Q: What does DFT (PBEsol) give for Pd2Si [P-62m]?
A: The density is 9.61 g/cm³ and the states at Fermi level is 0.20 per eV per atom.
As measured, it has a density of 9.59 g/cm³.

Q: What does r²SCAN+rVV10 give for Y3ZrN4 [Cmmm]?
A: The density is 6.25 g/cm³, the energy above competing phases is 6 meV/atom, the cohesive energy is 6.82 eV/atom and the states at Fermi level is 0.15 per eV per atom.

Task: estimate the r2SCAN meta-GGA result for zinc-blende magnesium monoxide (no spin).
Answer: density 2.82 g/cm³ and cohesive energy 5.10 eV/atom
Experiment gives MgO (periclase, Fm-3m) a density of 3.6 g/cm³ (298 K). Experiment gives MgO (rocksalt (B1), Fm-3m) a cohesive energy of 5.165 eV per atom.

Task: estimate the r2SCAN meta-GGA result for CuHfSi [I4/mmm].
Answer: density 9.90 g/cm³, energy above competing phases -38 meV/atom, cohesive energy 5.64 eV/atom and states at Fermi level 0.28 per eV per atom

Q: What does r²SCAN+rVV10 give for Sc₅AsSe₅ [C2/m]?
A: The density is 4.84 g/cm³, the energy above competing phases is -2 meV/atom, the cohesive energy is 5.34 eV/atom and the states at Fermi level is 0.33 per eV per atom.

Q: What does r2SCAN meta-GGA give for Zr₅Si₄ [Pnma]?
A: The density is 5.66 g/cm³, the energy above competing phases is 8 meV/atom, the cohesive energy is 6.18 eV/atom and the states at Fermi level is 0.43 per eV per atom.
In experiments on Zr5Si4 (P41212), the density is 5.682 g/cm³ (X-ray).

Q: What does r²SCAN+U give for V₂Cd₂BaO₈ [P-3]?
A: The density is 4.06 g/cm³ and the energy above competing phases is 56 meV/atom.

Q: What does r²SCAN+rVV10 give for Sn₂HgMgP₄ [I-4]?
A: The density is 4.88 g/cm³, the energy above competing phases is 43 meV/atom and the cohesive energy is 3.16 eV/atom.

Task: estimate the r2SCAN meta-GGA result for Au₃Sc₂Li [P4/mmm].
Answer: density 10.61 g/cm³, energy above competing phases 10 meV/atom, cohesive energy 4.06 eV/atom and states at Fermi level 0.50 per eV per atom

Task: estimate the r²SCAN+rVV10 result for Cu₂GeSeS₂ [Imm2].
Answer: density 4.97 g/cm³, energy above competing phases 2 meV/atom, cohesive energy 3.91 eV/atom and states at Fermi level 0.01 per eV per atom

Task: estimate the r2SCAN meta-GGA result for AuIr₂Y₅ [I4/mcm].
Answer: density 8.71 g/cm³, energy above competing phases 2 meV/atom, cohesive energy 5.60 eV/atom and states at Fermi level 0.61 per eV per atom

Q: What does r2SCAN meta-GGA give for Mg2CrN3 [Cmc21]?
A: The density is 3.37 g/cm³, the energy above competing phases is 26 meV/atom and the cohesive energy is 4.40 eV/atom.

Q: What does r2SCAN meta-GGA give for Zn₄AuZr [I-4m2]?
A: The density is 9.58 g/cm³, the energy above competing phases is 160 meV/atom, the cohesive energy is 2.66 eV/atom and the states at Fermi level is 0.30 per eV per atom.

Task: estimate the optB86b-vdW result for β-As2Te3 [R-3m].
Answer: density 6.29 g/cm³ and energy above competing phases -5 meV/atom
When As2Te3 (monoclinic, C2/m) is measured, the density is 6.25 g/cm³.

Task: estimate the DFT (PBEsol) result for A15 Nb₃Sb.
Answer: density 9.26 g/cm³, energy above competing phases -140 meV/atom and states at Fermi level 0.39 per eV per atom
In experiments on it, the density is 9.126 g/cm³ (β-W).

Q: What does r²SCAN+rVV10 give for InScY [P6₃/mmc]?
A: The density is 5.39 g/cm³, the energy above competing phases is 30 meV/atom, the cohesive energy is 4.21 eV/atom and the states at Fermi level is 0.70 per eV per atom.